Computed values

## Li5 Na1 O3 [Amm2]
r²SCAN results
magnetic moment per atom: 0.00 Bohr magnetons per atom

## Ca1 F5 Fe1 [C2/c]
r²SCAN results
magnetic moment per atom: 0.00 Bohr magnetons per atom

## ordered Mg0.5Zn0.5HfN2 [Pm]
r²SCAN results
magnetic moment per atom: 0.00 Bohr magnetons per atom

## Na3AgO2 [Ibam]
r²SCAN results
magnetic moment per atom: 0.00 Bohr magnetons per atom